(11-20) face of 4H-SiC, initially bare, after uptake of 29.8 F per square nanometre, 1.07 nm² surface cell by HSE06//r2SCAN+rVV10 (remark: a rebuilt layer, which a real surface needn't reach; r2SCAN+rVV10 missed its lab check on level shifts) → vacuum potential energy step change from the unmodified surface, relative to the deep-slab potential 1.13 eV
HZO (HfZrO4) (space group Pc, monoclinic), pair made of a silicon dopant on a hafnium site and an oxygen-site vacancy, 2Hf+1Zr-coordinated O site (mean 2.11 Å), net spin polarization 0 μB in the +2 charge state and 1 μB in the +1 charge state by DD-r2SCAN (remark: one charge is never the lowest (negative U); the host also self-traps holes; such values missed their lab check) → PL FWHM (0 K, hole capture, initial charge +1) 0.51 eV
the reaction TiCl* → Ti* + Cl* on Al-terminated Al3Ti(110) precovered with 5.7 Al(CH3) per nm², 1.4 nm² cell by rev-vdW-DF2 (remark: this method puts whole depositions too far uphill; the layer rearranges into a lower form than its reference; an adsorbed state may be short-lived; the layer has a lower arrangement that the search missed; the search may have missed a lower arrangement of the layer) → ΔE of reaction with adsorbates at infinite separation 0.39 eV
clean Ir(111) surface, N atom (bonded to 2 C and Ta, and to Ir of the surface; one of 2 alike) of intact adsorbed Ta(NtBu)(NEt2)3, areal coverage of 0.63 per square nanometer by PBEsol ΔSCF on r2SCAN+rVV10 geometries (remark: not checked against measurements) → core-level N 1s binding-energy shift (relative to N bonded to 2 C and Ta in gaseous Ta(NtBu)(NEt2)3, after adding the adsorbate-free surface's work function) 0.87 eV
the aqueous cleavage of the Si-H bond of SiH2(NH2)-H (a cluster model of hydrogen-rich nitride or polysilazane) by HF, 3 further explicit waters, etchant at 1 mol/L, associative path by r2SCAN-D4/SMD//B3LYP-D4 (remark: this method missed its lab check; the change with temperature is unreliable; probably overstates the barrier, as another protonated group would leave first) → log₁₀(k_TST/s⁻¹) per bond (80 °C, [etchant] = 1 M) 0.7
hafnium dioxide (HfO2) (space group Pca2_1, orthorhombic), nitrogen dopant on an oxygen site, at the O site with 4 Hf neighbors (average distance 2.18 Å), spin moment 0 μB in the +5 charge state and 1 μB in the +4 charge state, with the +4 charge state in a metastable structure by HISS (remark: it has rearranged away from the named sites; one charge is never the lowest (negative U); an unsure charge correction; a lower structure may be missing; such values missed their lab check) → photon energy of vertical emission on electron capture at charge +5, if radiative 0.95 eV, vertical optical transition energy for electron ionization at q = +4 4.03 eV, vertical emission energy for radiative capture of a hole by the defect in charge state +4 2.94 eV, vertical photoionization energy for hole emission from charge state +5 6.02 eV
the reactant complex of the gas-phase ligand exchange RhCl(CO)2 + SiF4 → RhF(CO)2 + SiClF3, singlet by ωB97M-V//ωB97X-D3(BJ) (remark: not checked against measurements) → ΔH_298 with respect to the isolated reactants -41.0 kJ/mol
theta-Al2O3 (space group C2/m), Hf on Al's site next to a vacancy of Al, charge -1, spin 1/2, on the Al site with 4 O at a mean 1.77 Å and the Al site with 6 O at a mean 1.93 Å, about Cs symmetry, nucleus: O with 2 Al at 1.89 to 1.90 Å, with the most spin by r2SCAN on HSE06 geometries → ¹⁷O NQCC -14.8 MHz, net spin within the atom's Voronoi cell 0.862 electrons
amorphous GeS2, reaction S-S + HBr → S-Br + H-S of one molecule with one S-S bond, at one 2.05 Å bond picked for a low transition state, with the attacked S bonded to 1 S and 1 Ge, and the leaving S to 1 S and 1 Ge at an angle of 101° to the bond by r2SCAN+rVV10 (remark: a learned potential made the glass) → ZPE correction to the energy of the reactant complex (relative to the isolated molecule and pristine glass) 0.04 eV, ZPVE contribution to the reaction energy ΔEr (w.r.t. the gas-phase reactant and guest-free glass) 0.06 eV
COOH* on Al/Ru-terminated RuAl(110) by optB88-vdW//rev-vdW-DF2 (remark: the same calculation in rev-vdW-DF2 missed its lab check) → formation energy w.r.t. H2O(g) + CH4(g) + H2(g) 0.91 eV
gaseous TaOCl3, name: trichlorooxotantalum by binary-encounter-Bethe (BEB) theory on Hartree-Fock orbitals with an ωB97M-V threshold (remark: not checked against measurements) → electron-impact TICS at 12 eV 0.00418 Å², electron-impact TICS at 15 eV 0.818 Å²
Al(CH3)2Cl adsorbed on (110)-oriented, Al/Ir-terminated IrAl after prior adsorption of 7.8 Cl atoms per nm², surface cell area 1.02 nm² by optB88-vdW//rev-vdW-DF2 (remark: the same calculation in rev-vdW-DF2 missed its lab check on clean surfaces; the surface itself rearranges; the layer rearranges into a higher form than its reference, and a lower one may exist; an adsorbed state may be short-lived; it may split as it lands) → adsorption energy ΔE_ads (exothermic negative) 1.06 eV, ΔE_ads relative to the clean surface (positive = weaker adsorption) 2.92 eV
ZrB2 (space group P6/mmm), Ir migration by the interstitial mechanism by PBEsol on r2SCAN geometries (remark: not checked against measurements; may not be converged with the cell's size) → solution energy at the highest saddle point, relative to bulk Ir 11.66 eV
amorphous indium zinc oxide with an atomic In:Zn ratio of 5:1, O atom (bonded to 3 In and 1 Zn; 1.63 Å from the defect) at an O vacancy holding two H (charge 0; as two H on metals; the missing O was bonded to 3 In; nearest metals In at 1.8 Å, In at 2.2 Å, In at 2.3 Å, In at 3.1 Å and In at 3.3 Å) by r2SCAN (remark: not checked against measurements; a learned potential made the glass; includes a lasting rearrangement of the glass; with the core hole its sign may differ) → initial-state O 1s core-level binding energy shift relative to the O average in the defect-free film 0.66 eV, O 1s binding energy shift without final-state effects, relative to the same atom in the absence of the defect 0.22 eV
gaseous SiH3(OH), name: silanol by binary-encounter-Bethe (BEB) theory on G0W0 levels//ωB97X-D3(BJ) (remark: this method missed its lab check) → peak electron-impact TICS 6.11 Å²
reaction Ni(EtCp)2* → Ni(EtCp)* + (EtCp)* on Ni/Si-terminated NiSi(111) precovered with 2.6 H per nm², surface cell area 1.54 nm² by optB88-vdW//rev-vdW-DF2 (remark: the same calculation in rev-vdW-DF2 missed its lab check on clean surfaces' barriers; DFT didn't follow the whole path; the clean surface's value is doubtful) → ΔETS relative to the clean surface (gas-phase reference for both) 0.92 eV
amorphous indium zinc oxide with an atomic In:Zn ratio of 1:5, O atom (bonded to 3 In and 1 Zn; 3.87 Å from the defect) at an O vacancy holding two H (charge +2; as one H on metal and a hydroxyl; the missing O was bonded to 2 In and 2 Zn; nearest metals Zn at 1.9 Å, Zn at 1.9 Å, In at 2.6 Å, In at 2.9 Å and Zn at 3.3 Å) by r2SCAN (remark: not checked against measurements; a learned potential made the glass; without the cell's charged background, about 0.2 eV higher per unit of positive charge; with the core hole its sign may differ) → initial-state O 1s core-level binding energy shift relative to the O average in the defect-free film 0.19 eV, O 1s binding energy shift without final-state effects, relative to the same atom in the absence of the defect 0.07 eV
Zr(N(CH3)2)3Cp adsorbed on Si-terminated ZrSi2(021) (axes c < a < b) by detailed balance with unit sticking on rev-vdW-DF2 (remark: this method missed its lab check on binding energies) → log10(k_des/s⁻¹) at 200 °C 7.1, log10(k_des/s⁻¹) at 300 °C 9.4, log10(k_des/s⁻¹) at 400 °C 11.0
gaseous Si(OMe)2(OEt), name: ethoxodimethoxosilicon by binary-encounter-Bethe (BEB) theory on G0W0 levels//ωB97X-D3(BJ) (remark: not checked against measurements) → electron-impact TICS at 8 eV 0.00944 Å², electron-impact TICS at 10 eV 0.231 Å², electron-impact TICS at 12 eV 0.650 Å², electron-impact TICS at 15 eV 2.35 Å², electron-impact TICS at 20 eV 6.48 Å², electron-impact TICS at 30 eV 12.9 Å²
Mo(110), with half a layer of O in threefold hollows (2×1), surface Mo atom (bonded to O and 10 Mo, and to 2 F of the adsorbate; 1.1 Å below the adsorbate-free surface's top heavy atom) beside reacted ClF3 (split into Cl (on Mo) and 3 × F (on Mo)), coverage 0.89 per nm² by PBEsol ΔSCF on r2SCAN+rVV10 geometries (remark: its lab check passed, but had no case like this; other products may be lower) → Mo 3d5/2 core-level binding energy (CLBE, Fermi-level reference, aligned to one measured peak) 228.51 eV, Mo 3d5/2 CLS relative to the substrate component 0.61 eV
Si2H6* ⟶ SiH3SiH2* + H* on a 5.1 nm⁻² F-precovered, Si-terminated PtSi(011) surface (b < a < c), surface cell area 1.58 nm² by optB88-vdW//rev-vdW-DF2 (remark: the same calculation in rev-vdW-DF2 missed its lab check on clean surfaces' barriers; any barrier to entering the layer is left out) → transition-state energy referenced to the vapour-phase reactant -0.07 eV
amorphous indium zinc oxide with an atomic In:Zn ratio of 1:3, Zn atom (neighbours O at 2.00, 2.02 and 2.08 Å; H at 1.62 Å; nearest metal Zn at 2.68 Å; 1.62 Å from the defect) at an O vacancy with one H 3.0 Å away (charge -1; as H on metal; the missing O was bonded to 1 In and 3 Zn; the metals nearest to the vacant site are Zn at 1.4 Å, Zn at 1.5 Å, In at 2.1 Å, Zn at 2.5 Å and Zn at 3.2 Å) by HSE06 on r2SCAN geometries (remark: such values missed their lab check; a learned potential made the glass; it may ionize in a larger cell; metals trap two of the electrons, and in HSE06 such forms are almost never as stable as charge +1) → C_Q(⁶⁷Zn) 28.7 MHz, EFG tensor asymmetry 0.32
a-InGaZnO4 (cooling rate 3 K/ps), In atom (bonded to 5 O; 3.04 Å from the defect) at interstitial H (charge +1; as a hydroxyl; nearest metals Ga at 2.3 Å, Ga at 2.6 Å, In at 2.8 Å, Zn at 2.9 Å and In at 3.0 Å) by r2SCAN (remark: such values missed their lab check, which had only other elements; a learned potential made the glass; includes a lasting rearrangement of the glass) → C_Q(¹¹⁵In) 143 MHz, EFG tensor asymmetry 0.63
amorphous In-Ga-Zn oxide (In:Ga:Zn = 1:4:1), O atom (neighbours Ga at 1.96 Å (which has 5 O), Ga at 1.96 Å (5 O), In at 2.22 Å (5 O)), defect-free, quenched sample 1, 1 eV broadening, energy scale calibrated to ZnO's measured peak by r2SCAN with half a core hole (remark: not checked against measurements; a learned potential made the glass) → O K-edge XANES peak height (absolute cross section, peak 1 of 2) 1.16 Mb, σ_peak (O K-edge, 2nd of 2 peaks) 0.86 Mb